[r2SCAN with a full core hole] In-Ga-Zn oxide (amorphous, 3:2:1 metal atomic ratio), O atom (neighbours Ga at 1.85 Å (which has 4 O), Ga at 1.88 Å (4 O), In at 2.20 Å (5 O)), defect-free, melt-quenched sample 6, broadened by 1 eV, energy scale aligned to the experimental peak of ZnO (remark: not checked against measurements; a learned potential made the glass): cross section at the 1st of 2 maxima in the O K-edge NEXAFS spectrum = 1.12 Mb, σ_abs at O K-edge peak 2 of 2 = 0.42 Mb
[r2SCAN with a full core hole] amorphous InGaZnO4 (cooled at 3 K/ps), O atom (neighbours Ga at 1.79 Å (which has 4 O), Zn at 1.90 Å (4 O), In at 2.15 Å (6 O)), defect-free, quenched sample 5, 1 eV broadening, energy scale calibrated to ZnO's measured peak (remark: not checked against measurements; a learned potential made the glass): cross section at the 1st of 2 maxima in the O K-edge NEXAFS spectrum = 1.17 Mb, σ_abs at O K-edge peak 2 of 2 = 0.95 Mb
[r2SCAN with a full core hole] In-Ga-Zn oxide (amorphous, 2:1:3 metal atomic ratio), O atom (neighbours Zn at 1.92 Å (which has 4 O), Ga at 2.07 Å (5 O), Zn at 2.24 Å (5 O), In at 2.30 Å (5 O), In at 2.34 Å (5 O); 2.88 Å from the defect) at an O vacancy (charge +2; the missing O was bonded to 3 In and 1 Zn; nearest metals In at 2.3 Å, In at 2.3 Å, In at 2.4 Å, Zn at 2.8 Å and Zn at 3.3 Å), 1 eV smearing, energy calibration from the experimental ZnO peak position (remark: not checked against measurements; a learned potential made the glass): cross section at the 1st of 4 maxima in the O K-edge NEXAFS spectrum = 0.99 Mb, σ_abs at O K-edge peak 2 of 4 = 0.88 Mb, absolute height of the 3rd of 4 oxygen K-edge absorption peaks = 0.73 Mb, O K-edge XAS peak cross-section (peak 4 of 4) = 0.35 Mb
[r2SCAN with a full core hole] amorphous In-Ga-Zn oxide (In:Ga:Zn = 5:1:3), O atom (neighbours Zn at 1.90 Å (which has 4 O), Zn at 1.94 Å (4 O), Zn at 1.95 Å (4 O), In at 2.64 Å (6 O)), defect-free, quenched sample 6, 1 eV broadening, energy scale calibrated to ZnO's measured peak (remark: not checked against measurements; a learned potential made the glass): cross section at the 1st of 3 maxima in the O K-edge NEXAFS spectrum = 1.13 Mb, σ_abs at O K-edge peak 2 of 3 = 0.87 Mb, absolute height of the 3rd of 3 oxygen K-edge absorption peaks = 0.45 Mb
[r2SCAN with half a core hole] amorphous In-Ga-Zn oxide (In:Ga:Zn = 1:3:6), O atom (neighbours Ga at 1.83 Å (which has 4 O), Ga at 1.89 Å (4 O), In at 2.25 Å (6 O)), defect-free, quenched sample 5, 1 eV broadening, energy scale calibrated to ZnO's measured peak (remark: not checked against measurements; a learned potential made the glass): cross section at the 1st of 3 maxima in the O K-edge NEXAFS spectrum = 1.05 Mb, σ_abs at O K-edge peak 2 of 3 = 1.07 Mb, absolute height of the 3rd of 3 oxygen K-edge absorption peaks = 0.42 Mb
[r2SCAN with half a core hole] In-Ga-Zn oxide (amorphous, 1:1:4 metal atomic ratio), O atom (neighbours Zn at 1.92 Å (which has 4 O), Zn at 1.97 Å (4 O), Zn at 2.03 Å (3 O), Zn at 2.04 Å (4 O); 3.44 Å from the defect) at an O vacancy (charge 0; the missing O was bonded to 4 Zn; nearest metals Zn at 1.6 Å, Zn at 1.9 Å, Zn at 1.9 Å, Zn at 3.0 Å and In at 3.6 Å), 1 eV smearing, energy calibration from the experimental ZnO peak position (remark: not checked against measurements; a learned potential made the glass): height of the only peak in the O K-edge absorption cross-section = 1.28 Mb
[LAK with a full core hole on r2SCAN geometries] In-Ga-Zn oxide (amorphous, 4:1:1 metal atomic ratio), O atom (neighbours Zn at 2.00 Å (which has 4 O), In at 2.14 Å (5 O), In at 2.15 Å (5 O), In at 2.36 Å (6 O)), defect-free, melt-quenched sample 6, broadened by 1 eV, energy scale aligned to the experimental peak of ZnO (remark: not checked against measurements; a learned potential made the glass): cross section at the 1st of 2 maxima in the O K-edge NEXAFS spectrum = 1.16 Mb, σ_abs at O K-edge peak 2 of 2 = 0.75 Mb
[r2SCAN with a full core hole] amorphous GaZnO_x (Ga/Zn = 1/2), O atom (neighbours Zn at 1.84 Å (which has 3 O), Zn at 1.98 Å (4 O), Zn at 2.00 Å (4 O), Zn at 2.02 Å (4 O); 3.3 Å from the defect) at an O vacancy (charge +2; the missing O was bonded to 4 Zn; nearest metals Zn at 2.4 Å, Zn at 2.5 Å, Zn at 2.7 Å, Zn at 2.8 Å and Zn at 3.2 Å), 1 eV smearing, energy calibration from the experimental ZnO peak position (remark: not checked against measurements; a learned potential made the glass): cross section at the 1st of 3 maxima in the O K-edge NEXAFS spectrum = 0.86 Mb, σ_abs at O K-edge peak 2 of 3 = 1.10 Mb, absolute height of the 3rd of 3 oxygen K-edge absorption peaks = 0.52 Mb
[r2SCAN with a full core hole] amorphous InGaO_x (In/Ga = 2/1), mean spectrum of 8 random O atoms, defect-free, melt-quenched sample 5, broadened by 1 eV, energy scale aligned to the experimental peak of ZnO (remark: not checked against measurements; a learned potential made the glass): cross section at the 1st of 2 maxima in the O K-edge NEXAFS spectrum = 1.05 Mb, σ_abs at O K-edge peak 2 of 2 = 0.72 Mb
[LAK with a full core hole on r2SCAN geometries] In-Ga-Zn oxide (amorphous, 1:1:2 metal atomic ratio), O atom (neighbours Zn at 1.88 Å (which has 4 O), Zn at 2.04 Å (4 O), In at 2.12 Å (6 O), Zn at 2.14 Å (5 O)), defect-free, melt-quenched sample 6, broadened by 1 eV, energy scale aligned to the experimental peak of ZnO (remark: not checked against measurements; a learned potential made the glass): cross section at the 1st of 4 maxima in the O K-edge NEXAFS spectrum = 0.99 Mb, σ_abs at O K-edge peak 2 of 4 = 0.89 Mb, absolute height of the 3rd of 4 oxygen K-edge absorption peaks = 0.79 Mb, O K-edge XAS peak cross-section (peak 4 of 4) = 0.36 Mb
[LAK with a full core hole on r2SCAN geometries] In-Ga-Zn oxide (amorphous, 2:3:1 metal atomic ratio), mean spectrum of 8 random O atoms, defect-free, melt-quenched sample 8, broadened by 1 eV, energy scale aligned to the experimental peak of ZnO (remark: not checked against measurements; a learned potential made the glass): height of the only peak in the O K-edge absorption cross-section = 0.97 Mb
[r2SCAN with half a core hole] amorphous GaZnO_x (Ga/Zn = 1/1), O atom (neighbours Ga at 1.92 Å (which has 4 O), Ga at 1.95 Å (4 O), Ga at 1.98 Å (4 O), Zn at 2.22 Å (4 O)), defect-free, melt-quenched sample 5, broadened by 1 eV, energy scale aligned to the experimental peak of ZnO (remark: not checked against measurements; a learned potential made the glass): cross section at the 1st of 2 maxima in the O K-edge NEXAFS spectrum = 1.63 Mb, σ_abs at O K-edge peak 2 of 2 = 1.37 Mb